Simulation summary

- a-HfO2 with a surface OH coverage of 6.7 per nm², reaction O-H* + Hf(NMe2)4 → O-Hf(NMe2)3* + HNMe2 (Hf(NMe2)4 = tetrakis(dimethylamido)hafnium) at a full inhibitor layer of phenylphosphonic acid (bound by PhPO3H2 + OH* → PC6H5O3* + H* + H2O; 3.3 per nm²), less one molecule per cell,, at a gas pressure of 10 Pa, in a 1.19 nm² simulation cell: transition-state theory on r²SCAN+rVV10 (remark: not checked against measurements; one patch of a glass that a learned potential made; with estimated vibrations) log10(A / s⁻¹) for the reaction from the adsorbed state at 250 °C 9.9, log10 of the rate constant from the adsorbed state in s⁻¹ at 250 °C 6.2
- clean Cu(111) surface, reaction RuO4 → RuO4* (between the inhibitors) at a full inhibitor layer of butyltrihydroxysilane (bound by Si(nBu)(OH)3 → SiC4H11O3* + ½ H2; 5.4 per nm²), less one molecule per cell,, supercell area of 1.48 nm²: rev-vdW-DF2//r²SCAN+rVV10 (remark: not checked against measurements; the inhibitors move aside, over an unknown barrier; the reference layer relaxed to a lower form) final-state energy with products adsorbed, relative to reactants at infinite separation -1.04 eV
- clean W(110) surface, MoCl5 adsorbed on a full inhibitor layer of benzoic acid (bound by PhCOOH → C7H5O2* + ½ H2; 2.0 per nm²), supercell area of 1.48 nm²: rev-vdW-DF2//r²SCAN+rVV10 (remark: not checked against measurements; the inhibitors move aside, over an unknown barrier) adsorption energy for molecular (undissociated) adsorption, negative if favourable -1.42 eV
- clean NiAl (110) facet, reaction Hf(MeCp)2Me(OMe) → C14H19HfO* + H* (by C-H scission; Hf(MeCp)2Me(OMe) = methoxo(methyl)bis(methylcyclopentadienyl)hafnium), supercell area of 0.92 nm²: r²SCAN+rVV10 (remark: not checked against measurements) final-state energy with products adsorbed, relative to reactants at infinite separation -1.07 eV